Calculated properties

We ran DFT (r2SCAN) on Sc₅Sb₄As (space group No. 139) and found that its occupation n_4s per As atom is 1.6, its occupied As 4s band center relative to the Fermi level is -10.74 eV, its occupation n_4p per As atom is 4.1 and its occupied As 4p band center relative to the Fermi level is -2.63 eV.

We ran DFT (r2SCAN) on AgAu₂Bi (space group No. 123) and found that its occupation n_6p per Bi atom is 3.3 and its occupied Bi 6p band center relative to the Fermi level is -3.91 eV.

When CaAg(SeO₃)₂ (space group No. 15) is calculated with DFT (r2SCAN), the pressure derivative of the band gap is -1.4 meV/GPa, the calculated bandgap volume deformation potential αV is 0.05 eV, the calculated hydrostatic deformation potential of the lowest direct gap (dE/d ln V) is -0.07 eV, the relative change in magnetic moment per unit volumetric strain, (dM/M)/(dV/V) is 0.04 and the bulk modulus is 37.6 GPa.

When C11H13BrN2O (space group P21) is calculated with r2SCAN+rVV10, the electron effective mass along the a axis is 3.5 mₑ and the effective mass of electrons along the crystallographic b axis is 7.4 mₑ.